Formula, System, Functional, Remark, Formation energy of the W vacancy [eV]
W self-diffusion along the coincidence interface of W(110) with Al-terminated α-Al2O3(0001), "11:4 coincidence cell, rotation angle 7.1°, Al2O3 strained by 3% and -3.4%", r2SCAN meta-GGA, this method missed its lab check; an idealized interface; the cell's two interfaces act on each other across the thin layer, 1.46